{"compound": "HfZrS3Te", "system": "neutral S-on-Te antisite defect (S_Te) in a sheet, 36-atom cell, from the pure elements", "method": "DFT-r2SCAN", "formation energy [eV]": -1.23}
{"compound": "CdHgAsI(11-20) surface", "space_group": "R3m", "system": "6.7 Å film", "method": "vdW-DF-cx", "ionization potential [eV]": 5.12}
{"compound": "HfVN2", "space_group": "P3m1", "system": "neutral missing vanadium atom (Va_V), under +2.4% of biaxial strain in the (0001) plane, 36-atom cell, from the pure elements", "method": "DFT-PBEsol", "formation energy [eV]": 2.39}
{"compound": "PtTe", "space_group": "R-3m", "system": "Au substituting for Pt, 1 in 14", "method": "DFT (LDA)", "remark": "doubtful: it includes the strain energy of another functional's geometry", "substitution energy [eV]": 0.64}
{"compound": "Mn3FeTe4", "space_group": "P-3m1", "system": "(10-10) surface, 3.5 Å film", "method": "optB88-vdW", "remark": "doubtful: it includes the strain energy of another functional's geometry", "surface energy [J/m²]": 0.56}
{"compound": "zinc-blende mercury telluride", "method": "DFT-PBE", "remark": "doubtful", "longitudinal speed of sound in a polycrystal [km/s]": 2.567, "transverse speed of sound in a polycrystal [km/s]": 1.216, "elastic Debye temperature [K]": 122.5, "measured": "longitudinal speed of sound = 2.76 km/s (298 K), Debye temperature = 142 K (zinc blende, from elastic constants)"}
{"compound": "BiCu(11-20) surface", "space_group": "P63/mmc", "system": "6.6 Å film", "method": "WC", "remark": "doubtful", "density of states within about 0.2 eV of the Fermi level [states/eV per atom]": 0.563}
{"compound": "In2AlGaO6", "space_group": "R3", "system": "substitutional Pb on the Al site (Pb_Al), 1 in 4", "method": "RPBE", "remark": "doubtful", "net spin moment of the cell [μB]": 0.481, "largest spin moment on one atom [μB]": 0.108}